Computed values

formula & space group & method & remark & highest phonon wavenumber at q = 0 (without LO–TO splitting) [cm^-1] \\
\hline
Sc$_2$SnN & P6$_3$/mmc, no. 194 & PET-OMat-S (machine-learned potential) & without LO-TO splitting & 457 \\
Sr$_3$NiAu & C2/m, no. 12 & PET-OMat-S (machine-learned potential) & without LO-TO splitting & 273 \\
MgCu$_2$Zn$_4$ & I4/mmm, no. 139 & PET-OMat-S (machine-learned potential) & without LO-TO splitting & 255 \\
Y$_3$Au$_2$Zn$_3$ & Cmcm, no. 63 & PBEsol & without LO-TO splitting & 200 \\